DFT results

[ωB97M-V//ωB97X-D3(BJ)] gas-phase protonolysis Rh(hfac)(CO)₂ + HCl → RhCl(CO)₂ + Hhfac, Hhfac: hexafluoroacetylacetone (enol), hfac: hexafluoroacetylacetonate (remark: this method missed its lab check on transition metals' reaction enthalpies): enthalpy of reaction at 298 K = 85.8 kJ/mol, ΔG of reaction at 100 °C and 1 bar = 63.3 kJ/mol, ΔG of reaction at 200 °C and 1 bar = 56.9 kJ/mol, ΔG of reaction at 300 °C and 1 bar = 50.7 kJ/mol, ΔG of reaction at 400 °C and 1 bar = 44.4 kJ/mol
[PBEsol ΔSCF on r²SCAN+rVV10 geometries] Mo(110) slab with a p(2×1) array of O adatoms in threefold-coordinated hollows (½ monolayer), F atom (bonded to C; one of 3 alike) of intact adsorbed hexafluorobutadiene, coverage 0.89 per nm² (remark: not checked against measurements; a bond of the surface opens): ΔE_B(F 1s) + Φ(adsorbate-free surface), relative to the average over 3 F bonded to C in gaseous C₄F₆ = -2.92 eV
[rev-vdW-DF2] reaction Al(C2H5)3* → Al(C2H5)2* + C2H5* on Al-terminated θ-CuAl2(001) precovered with 2.2 Me-amd per nm², 1.83 nm² cell, Me-amd: N,N'-dimethylacetamidinate (remark: this method missed its lab check on clean surfaces' barriers; the surface itself rearranges; the layer has a lower arrangement that the search missed; the barrier may be too high, as the path starts above the reactants' lowest state; the saddle has no imaginary mode on a rigid slab; the layer rearranges into a higher form than its reference, and a lower one may exist): transition-state energy relative to the adsorbed reactant = 0.57 eV
[r²SCAN+rVV10] (100) HfF₄ surface, reaction Hf* + 4 F* + 4 CF3COOH(g) → Hf vacancy + Hf(CF3COO)4(g) + 4 HF(g) at a top Hf atom (originally bonded to 6 F), 1.52 nm² cell (remark: this method missed its lab check on which materials etch): overall reaction energy, normalized per atom removed = 4.27 eV
[ωB97M-V/SMD//B3LYP-D4 with no outer waters] aqueous conversion of [Cu(C10H8N2)(H2O)4]²⁺ (octahedral, doublet, ligand bound by 2 ring N) to [Cu(C10H8N2)(H2O)3]²⁺ (square pyramidal, doublet, ligand bound by 2 ring N), balanced by liquid water; ligand, in any protonation state: 2,2′-bipyridine (remark: not checked against measurements): standard Gibbs energy difference (products − reactants) at 25 °C = 5.0 kJ/mol
[PBEsol on r²SCAN geometries] single interstitial Zn atom in a-Ta₃N₅, charge +2, mean over cells (remark: not checked against measurements; a learned potential made the glass; a lower path may be missing): migration energy barrier to a distance of 10 Å, referenced to the lowest site = 2.47 eV
[DD-PBE0 on r²SCAN geometries] single interstitial Rh atom in a-MgAl₂O₄, charge -1, Fermi level at mid-gap, mean over cells' lowest sites (remark: not checked against measurements; a learned potential made the glass): solution energy (atomic Rh reference) = 0.22 eV
[HSE06 ΔSCF on r²SCAN+rVV10 geometries] hydroxylated anatase TiO₂(001) slab with 4.7 terminally bound OH per nm² of surface, surface Ti atom (bonded to 5 O, and to Br of the adsorbate; 1.6 Å below the adsorbate-free surface's top heavy atom; one of 4 alike) beside intact adsorbed HfBr4, coverage 0.78 per nm² (remark: its lab check passed, but had no case like this; the real surface's full reconstruction is left out; less sure, as electrons probably drifted into a level that the hole pulls down; less sure for a transition metal in a compound): Ti 2p3/2 BE shift from the substrate signal = -0.56 eV
[r²SCAN on HSE06 geometries] rutile SnO2 (P42/mnm), Rh on Sn's site, charge +1, spin 1, about D2h symmetry, nucleus: Sn with 6 O at 2.05 to 2.10 Å, 3.2 Å from the atom with the most spin, mean of 2 alike: net spin within the atom's Voronoi cell = -0.003 electrons
[ωB97X-D3(BJ)] gas-phase oxidative addition of Si₂H₆ to the iridium complex Ir(hfac)(CO), yielding Ir(SiH₃)₂(hfac)(CO), hfac: hexafluoroacetylacetonate: first reactant's Hirshfeld charge on iridium = 0.16 e, r_Si–Si (reacting bond, reactant 2) = 2.33 Å, Mayer bond index of the reacting Si–Si bond of the second reactant = 0.95, net atomic charge of the reacting Si in reactant 2 by Hirshfeld partitioning = 0.2 e
[DFT (r2SCAN)] amorphous In-Ga-Zn-O (In:Ga:Zn = 2:3:1), Ga atom (bonded to 4 O; 3.70 Å from the defect) at an O vacancy holding two H (charge 0; as two H on metals; the missing O was bonded to 1 In and 2 Ga; nearest metals Ga at 1.8 Å, In at 2.2 Å, Ga at 2.4 Å, Ga at 3.4 Å and Ga at 3.8 Å) (remark: such values missed their lab check; a learned potential made the glass): C_Q(⁷¹Ga) = 16.0 MHz, η (EFG) = 0.50
[r²SCAN+rVV10] neodymium-doped wurtzite GaN (25% of cation sites), stress-free, one quasi-random Ga36Nd12N48 cell, uniform polarization reversal through the layered hexagonal structure (remark: this method missed its lab check; real films switch at far lower fields): forward intrinsic coercive field (maximum-slope estimate from the switching path) = 30.7 MV/cm, E_c (intrinsic, max. path slope, backward) = 29.1 MV/cm